Simulation summary

MgNiP2O7 [P-1] by hybrid DFT (HSE06) => calculated minimum direct energy gap 5.12 eV
BaAgAlSn2 [I-4m2] by DFT (r2SCAN) => ρ × λ (worst axis) 54.3 ×10⁻¹⁶ Ω m²
RbRu(SO4)2 [C2/m] by hybrid DFT (HSE06) => largest absolute integrated magnetization in any Ru atomic sphere 0.65 Bohr magnetons
Ti3O [Cmmm] by DFT (r2SCAN) => CIE L* 80, CIELAB a* -2, colour coordinate b* 2, CIELAB chroma C* 3
YCrFeSi2 [I-4m2] by DFT (r2SCAN) => enthalpy of formation -0.54 eV per atom
Ag2ThBr6 [Pnnm] by r2SCAN+rVV10 => average volume of silver atoms by Bader partitioning 19.8 Å^3, average volume of thorium atoms by Bader partitioning 21.1 Å^3, average volume of bromine atoms by Bader partitioning 35.3 Å^3
Ca4IrAu [C2/c], 193Ir Mössbauer effect by DFT (r2SCAN) => isomer shift at Ir nuclei with respect to a metallic Ir absorber 1.76 mm/s
Sr2Au3Zn6 [P-62m] by DFT (r2SCAN) => real part of the dielectric function at 633 nm -17, imaginary part of the dielectric function at 633 nm 16